Simulation summary

Compound, Symmetry, Theory, Result
CaCuSi, P-6m2, r2SCAN+rVV10, mean atomic volume 19.8 Å³/atom
T2 phase W5SiB2, -, DFT-r2SCAN, formation enthalpy -0.27 eV/atom
Cu2CdO2, I4_1/amd, DFT-HSE06, computed bandgap energy 1.44 eV
Zn2(TeO3)Cl2, Pccn, r2SCAN+rVV10, density 4.14 g/cm3; signed distance to the hull of all other phases (positive above) -19 meV per atom; cohesion energy 3.54 eV/atom
Cs2NiSb2, Cmcm, Slack's formula on r2SCAN+rVV10's elastic constants, "κL (Slack, 300 K) 0.7 W m-1 K-1"
CsAu3Te2, P-3m1, r2SCAN+rVV10 with independent particles and HSE06's gap, electronic contribution to the relative permittivity at the independent-particle level 7.12; polarization anisotropy of the absorption onset 0.01 eV; maximum theoretical power conversion efficiency (PCE) of a solar absorber layer 30 nm thick 4.3 %; linear absorption coefficient at a wavelength of 589 nm 0.00 per μm
Hg2SCN, C2/m, "r2SCAN, of the electrons alone", refractive index anisotropy (Δn) 1.868; index of refraction 2.990
Ti2CSb2, R-3m, "r2SCAN+rVV10, from the Fermi surface", mean plasma frequency 5.69 eV